Calculations on Lu at the Ta position in Ba₂LaTaO₆ (R3̄) (1 out of 4) with DFT-r2SCAN (remark: doubtful) yield a substitutional energy of 4.42 eV.
Calculations on Bi at the Se position in alpha-germanium selenide (1 out of 16) with PET-OMat-S (machine-learned potential) (remark: doubtful: it includes the strain energy of another functional's geometry) yield a substitutional energy of 1.59 eV.
Calculations on substitutional Zn in BC8 silicon (1 out of 64) with r²SCAN+SOC (remark: doubtful: it includes the strain energy of another functional's geometry) yield a substitutional energy of 1.02 eV.
With r²SCAN+SOC, we obtain for Sn at the Pb position in La₅Pb₃Sb (P6₃/mcm) (8.33% Sn substitution) a DOS near E_F (about ±0.4 eV) of 0.724 states/eV per atom.